{"formula": "AlGa2ScO6", "sg": "No. 8", "case": "neutral Sc on the Ga site (Sc(Ga)) (site 2 of 2), 30 atoms per supercell, pure elements as reference", "xc": "DFT (LDA)", "remark": "doubtful: it includes the strain energy of another functional's geometry", "formation energy E_f [eV]": -4.45}